Relaxed structures from a DFT study of these cases:
- bulk polar (Pca21) HfO2; stress-free
- bulk rutile IrO2; stress-free
- a shorted capacitor of polar (Pca21) HfO2 (001) between O-ended IrO2(100) electrodes; 8 cation planes thick, rutile IrO2 strained to fit the film, abrupt single-domain model

They can include metastable forms, forms that only their symmetry keeps from distorting, and reference structures, such as a clean host or a free molecule. Many lattices were held, and may come from another functional. Learned potentials proposed many of the starting structures, and made any amorphous part.

A periodic stack of film and electrode (48 Hf, 30 Ir and 156 O atoms), relaxed in r2SCAN+rVV10 with its third lattice vector free:
234
Lattice="5.2214 0 0 0 15.0354 0 1.7052 -6.6655 32.5299" pbc="T T T"
Hf 2.463 7.432 0.007
O 3.425 1.067 0.727
O 0.786 1.532 0.768
O 0.8 6.506 0.782
O 3.958 11.205 0.864
O 1.434 13.9 0.904
O 4.048 8.667 0.963
O 1.391 11.302 0.952
O 3.91 3.637 1.102
O 1.3 3.998 1.225
O 3.492 6.142 1.209
O 4.086 13.693 1.185
O 1.433 8.797 1.365
Hf 2.811 10.095 2.248
Hf 2.662 -0.04 2.348
Hf 0.186 12.426 2.293
Hf 5.236 2.564 2.41
Hf 5.139 7.471 2.438
Hf 2.626 4.881 2.571
O 4.355 0.934 3.218
O 1.731 1.514 3.245
O 1.618 6.431 3.327
O 4.426 11.012 3.325
O 1.785 11.425 3.366
O 4.264 5.987 3.518
O 3.469 8.648 3.606
O 0.983 13.852 3.574
O 3.652 3.515 3.737
O 3.548 13.65 3.694
O 1.003 3.846 3.774
O 0.793 8.679 3.849
Hf 4.897 -0.166 4.896
Hf 2.26 7.55 4.932
Hf 2.275 2.508 4.995
Hf 4.893 9.887 5
Hf 2.317 12.563 4.97
Hf 4.904 4.873 5.071
O 3.188 0.87 5.745
O 0.561 1.492 5.766
O 3.194 10.93 5.823
O 0.592 11.518 5.799
O 3.168 5.9 5.861
O 0.61 6.466 5.899
O 1.253 -1.123 6.198
O 3.864 8.517 6.247
O 3.881 13.547 6.224
O 3.85 3.509 6.3
O 1.262 3.844 6.312
O 1.259 8.881 6.294
Hf 2.61 -0.14 7.467
Hf 5.227 2.513 7.504
Hf 2.599 4.889 7.534
Hf 5.222 7.537 7.525
Hf 2.613 9.877 7.502
Hf 5.219 12.536 7.479
O 4.334 0.871 8.266
O 1.72 1.503 8.32
O 4.334 10.9 8.328
O 1.727 11.519 8.301
O 4.31 5.906 8.38
O 1.7 6.497 8.386
O 3.638 -1.489 8.734
O 1.038 -1.142 8.749
O 3.636 3.531 8.842
O 1.005 3.862 8.846
O 3.634 8.534 8.822
O 1.036 8.875 8.82
Hf 4.908 -0.127 9.986
Hf 2.262 2.557 10.043
Hf 4.894 9.865 10.032
Hf 2.3 12.541 10.003
Hf 4.876 4.875 10.077
Hf 2.289 7.515 10.065
O 3.174 0.892 10.75
O 5.781 11.518 10.789
O 0.595 1.49 10.916
O 3.183 5.897 10.942
O 5.779 6.519 10.867
O 3.212 10.926 10.915
O 3.861 -1.471 11.205
O 1.23 -1.155 11.269
O 1.258 8.873 11.34
O 3.859 3.521 11.407
O 1.266 3.895 11.404
O 3.876 8.542 11.382
Hf 5.173 -2.497 12.489
Hf 2.549 -0.072 12.451
Hf 5.267 2.595 12.622
Hf 5.221 7.488 12.594
Hf 2.593 9.833 12.571
Hf 2.658 4.848 12.683
O 1.65 11.493 13.225
O 4.269 0.947 13.255
O 1.749 6.533 13.384
O 1.638 1.436 13.528
O 4.38 5.852 13.47
O 3.617 -1.392 13.609
O 4.151 11.078 13.664
O 1.032 -1.219 13.783
O 3.642 8.539 13.936
O 1.009 8.884 13.852
O 3.687 3.463 14.003
O 1.087 3.89 13.976
Hf 2.484 -2.565 14.861
Hf 4.962 -0.028 14.887
Hf 2.277 7.455 15.148
Hf 4.862 9.781 15.176
Hf 2.272 2.514 15.253
Hf 4.871 4.784 15.282
O 1.059 11.223 15.831
O 3.255 0.895 15.932
O 3.14 5.786 15.857
O 3.986 -1.44 15.989
O 5.826 1.408 16.011
O 5.878 6.353 16.112
O 1.36 -1.32 16.249
O 1.085 8.752 16.318
O 3.63 11.168 16.294
O 1.154 3.766 16.537
O 3.74 8.565 16.521
O 3.797 3.488 16.663
Hf 5.196 -2.54 17.255
Hf 2.292 10.027 17.428
Hf 2.59 -0.303 17.51
Hf 2.442 4.915 17.737
Hf 5.214 2.389 17.795
Hf 5.337 7.547 17.797
O 5.778 10.837 18.272
O 3.706 -1.704 18.406
O 1.622 1.217 18.399
O 3.826 6.17 18.357
O 1.86 8.38 18.614
O 4.188 0.905 18.745
O 1.1 -1.56 18.809
O 6.204 5.864 18.942
O 2.664 3.484 19.152
O 2.991 10.762 19.214
O 4.507 8.424 19.432
Ir 4.68 -0.803 19.909
Ir 6.056 3.967 19.874
Ir 1.331 -3.378 19.974
Ir 2.751 1.646 20.049
Ir 4.564 6.564 20.218
Ir 2.835 9.06 20.259
O 4.832 -2.635 20.542
O 3.005 -0.178 20.867
O 4.56 4.718 20.899
O 1.156 2.344 20.963
O 1.227 9.91 21.034
O 2.943 7.268 21.101
O 5.67 -0.118 21.482
O 2.23 -2.645 21.59
O 3.788 2.272 21.604
O 5.552 7.298 21.746
O 1.988 4.778 21.764
O 3.805 9.853 21.763
O 4.999 -2.56 21.945
Ir 2.002 -0.897 22.472
Ir 5.418 1.562 22.473
Ir 3.644 4.043 22.49
Ir 1.936 6.537 22.585
Ir 5.416 9.112 22.586
Ir 3.581 -3.482 22.75
O 1.815 0.852 23.364
O 5.259 3.302 23.381
O 3.549 5.789 23.412
O 1.776 8.325 23.457
O 3.417 -1.706 23.602
O 5.112 -4.284 23.687
O 6.148 -1.653 24.043
O 4.421 0.82 24.014
O 2.675 3.326 24.049
O 2.478 -4.285 24.086
O 6.14 5.813 24.077
O 4.376 8.31 24.066
Ir 2.796 1.545 24.916
Ir 6.252 4.024 24.917
Ir 4.518 6.537 24.931
Ir 6.25 -3.427 25.018
Ir 4.556 -0.916 24.965
Ir 2.759 9.05 24.975
O 6.392 2.255 25.807
O 4.637 4.755 25.805
O 2.911 7.27 25.813
O 6.413 -5.195 25.89
O 4.693 -2.648 25.907
O 2.946 -0.2 25.859
O 2.016 4.765 26.435
O 5.508 7.319 26.422
O 3.795 -5.192 26.451
O 2.099 -2.683 26.481
O 5.583 -0.215 26.485
O 3.79 2.254 26.458
Ir 3.621 4.026 27.32
Ir 1.869 6.544 27.301
Ir 5.384 9.083 27.332
Ir 3.683 -3.435 27.375
Ir 1.957 -0.948 27.402
Ir 5.401 1.541 27.365
O 5.218 3.316 28.22
O 3.458 5.796 28.168
O 1.739 8.3 28.191
O 5.26 -4.195 28.29
O 3.557 -1.703 28.316
O 1.791 0.815 28.258
O 4.35 8.299 28.735
O 2.632 -4.25 28.763
O 2.596 3.324 28.827
O 6.069 5.836 28.792
O 6.209 -1.719 28.926
O 4.393 0.806 28.876
Ir 2.817 -5.984 29.646
Ir 4.467 6.574 29.645
Ir 6.253 4.116 29.71
Ir 6.386 -3.49 29.8
Ir 4.628 -0.932 29.801
Ir 2.791 1.588 29.755
O 4.608 4.837 30.635
O 2.854 7.336 30.602
O 6.495 -5.316 30.655
O 6.377 2.365 30.663
O 3.085 -0.139 30.8
O 3.938 -5.24 30.932
O 4.992 -2.594 31.013
O 1.978 4.818 31.205
O 5.431 7.25 31.234
O 2.356 -2.936 31.293
O 5.626 -0.144 31.3
O 3.588 2.383 31.402
Hf 4.007 -3.97 32.424
Hf 6.609 -1.593 32.447
Hf 6.709 8.381 32.366
Hf 1.935 3.197 32.47
Hf 4.463 5.916 32.454
